Calculated properties

1. NaCu3ZrSe2S2 [Cmm2, orthorhombic]: r2SCAN+SOC m_e* 0.34 m_0
2. AgTl5 [P4/mmm, tetragonal]: WC (remark: doubtful: it includes the strain energy of another functional's geometry) ΔE_f 0.05 eV atom⁻¹